DFT results

Crystal; Case; Theory; Remark; Axial ¹⁸¹Ta hyperfine coupling b (A∥ = a + 2b) [MHz]
baddeleyite-type hafnia; tantalum–aluminum complex (Ta_Hf–Al_Hf), charge -1, spin 1/2, about C1 symmetry, nucleus: Ta with 7 O at 2.02 to 2.23 Å, part of the defect and with the most spin; r2SCAN on HSE06 geometries; "transition-metal guests' couplings missed their lab check; the orbital term is left out, and may be large; the isotropic part lacks core polarization; in a test radical the isotropic part was over 25% off the all-electron value"; 65.7